Simulation summary

W substituting for V in Be2TaVB2 (space group P-6m2) (1 in 4) was studied in PBEsol, where its density of states within about 0.4 eV of the Fermi level equals 0.177 states/eV per atom.
Within PBEsol, ordered Zr0.5Ti0.5Si (space group P2_1/m) is found to have a formation energy of -0.9 eV/atom.
Ba2TiSnO6 (space group P4/mmm) was studied in MACE-MPA-0+D3(BJ) (machine-learned potential), where its volume equals 14 Å³/atom.
Within r2SCAN, the ordered MnSe0.5Te0.5(11-20) surface (space group R3m) (8.5 Å slab) (remark: not the ground state) is found to have an ionization energy of 4.8 eV.